Computed values

When the recoil ejection of N from the surface of initially adsorbate-free Mo(110) slab with N added at an areal density of 7.2 nm⁻² (outward normal impulse on an outermost nitrogen atom bound to the surface via 3 molybdenum neighbors, recoil energy 6.784 eV, one trajectory in a 0.84 nm² simulation cell at 0 K) is calculated with r²SCAN molecular dynamics, the potential energy gain after 5.86 fs is 2.03 eV, the potential energy gain after 13.96 fs is 4.86 eV, the potential energy gain after 27.21 fs is 5.85 eV, the potential energy gain after 44.06 fs is 6.18 eV and the potential energy gain after 69.32 fs is 6.30 eV.

We ran r²SCAN+rVV10 on single Si atom on free-standing 1H-MoS<sub>2</sub> (monolayer), two S vacancies, one per face, at the shortest possible distance (at the landing position) and found that its ω<sub>max</sub> of the guest (harmonic, fixed sheet) is 395 cm⁻¹, its harmonic frequency of the adsorbate's 2nd highest mode (frozen substrate) is 394 cm⁻¹ and its 3rd largest harmonic wavenumber from the guest-only partial Hessian (sheet fixed) is 350 cm⁻¹.

When CH<sub>3</sub>CH<sub>2</sub>I* → CH<sub>3</sub>CHI* + H* on Ir(111) precovered with 7.8 CO/nm² (cell cross-section 1.03 nm^2) is calculated with r²SCAN+rVV10//rev-vdW-DF2 (remark: the same calculation in rev-vdW-DF2 missed its lab check on clean surfaces' barriers; the layer rearranges into a higher form than its reference, and a lower one may exist; the barrier may be too high, as the path starts above the reactants' lowest state), the activation energy from the adsorbed reactant is 1.49 eV.

When the carbon–potassium complex (C<sub>Si</sub>–K<sub>i</sub>) in alpha-quartz silicon dioxide (charge 0, spin 1/2, about C1 symmetry, nucleus: C with 3 O at 1.31 to 1.38 Å and 1 K at 3.04 Å, part of the defect and with the most spin) is calculated with r²SCAN on HSE06 geometries (remark: in a test radical the isotropic part was over 25% off the all-electron value), the isotropic ¹³C hyperfine coupling constant is 529 MHz and the axial component b of the carbon-13 hyperfine tensor (A∥ = a + 2b) is 72.0 MHz.

When loss of one O atom from adsorbed HCO to the surface, forming CH* and O*, on Al-terminated NiAl(100) is calculated with RPBE//rev-vdW-DF2, the activation energy from the adsorbed reactant is 0.44 eV.

When the reaction Si-O + NH3 → Si-NH2 + H-O of one molecule with one Si-O bond in amorphous TiSi<sub>2</sub>O<sub>6</sub> network (for cleavage of one 1.61 Å bond chosen for its low final-state energy, with attack on Si bound to 4 O and the leaving O bridging 1 Si and 1 Ti at 159°) is calculated with rev-vdW-DF2 on r²SCAN+rVV10 geometries (remark: the same calculation in r2SCAN+rVV10 missed its lab check on reaction energies; a learned potential made the glass; other bonds change too; the search is unsure in glasses with a metal; includes a lasting rearrangement of the glass), the reaction energy ΔE referenced to the isolated molecule and the bare glass, negative if favorable is -0.55 eV.

When rutile TiO<sub>2</sub> codoped with 1 Y_Ti and 1 Sb_Ti per 16 f.u. (lowest in energy of the arrangements tried, relaxed to σ<sub>ij</sub> = 0, Cm space group, indexed on the ideal rutile cell with a ≤ b) is calculated with r²SCAN+rVV10 (remark: not checked against measurements; the rutile cell can't hold a distortion that may lower it; functionals disagree on how polar it is; undoped rutile TiO2 comes out much too soft; includes local shifts around the defects), the average polar displacement of Ti along a is 0.005 Å, the average polar shift of Ti in the b direction is 0.005 Å and the average Ti polar off-centering along c is 0.043 Å.

We ran r²SCAN+rVV10 on the reaction Zn(CH3)2(g) → ZnCH3* + CH3* (dissociative adsorption; ZnCH3 goes to the P atom and CH3 to the Ga atom) at two bonded surface atoms (bare Ga and bare P) on GaP(110) (clean surface) (slab area 1.25 nm² per cell) (remark: its k-points omit Γ, so the gap may be too wide) and found that its slab HOMO energy vs. vacuum before reaction is -5.79 eV and its slab ε<sub>LUMO</sub> referenced to the vacuum level (before reaction) is -3.92 eV.

We ran rev-vdW-DF2 on a CH<sub>2</sub>CHCHC surface species on NiSi(010) with Ni and Si in the outermost layer (axis lengths b < a < c) (remark: this method missed its lab check) and found that its formation energy with CH<sub>4</sub>(g) and H<sub>2</sub>(g) as reference states is 3.45 eV.

We ran DD-RSH-CAM on a magnesium atom occupying a titanium lattice site (Mg<sub>Ti</sub>) in rutile (titania) and found that its Mg dopant offset from the lattice site at q = 0 is 0.19 Å.

When a top Zr atom (originally bonded to 6 F; already out on the surface, 6.4 Å from its lattice site) carrying 4 Cl (the surface has 4 F fewer) on surface-fluorinated monoclinic ZrO<sub>2</sub>(-111) (F coverage: 18.0 atoms/nm²) (1.33 nm² supercell with the surface rebuilt) is calculated with r²SCAN+rVV10 (remark: a state may be metastable; the surface has many rebuilt forms, and lower ones may exist; the surface is metastable, as it has a lower form), the Bader atomic charge of Zr is 2.50 e, the summed ligand Bader charge is -2.39 e, the outward displacement of the Zr atom is 0.15 Å, the d<sub>min</sub>(Zr–surface) is 2.20 Å and the N<sub>b</sub>(Zr–surface), remaining is 2.

We ran BEEF-vdW on rescaled rev-vdW-DF2 geometries on hydrogen in-diffusion at Ru(10-10) (10.1 at./nm² of adsorbed H (7 per simulation cell), surface-to-subsurface migration of the weakest-bound atom between its most stable sites, final depth up to 2.15 Å, others as surface spectators) (remark: not checked against measurements) and found that its E<sub>a</sub> (overall, without ZPE) is 0.96 eV.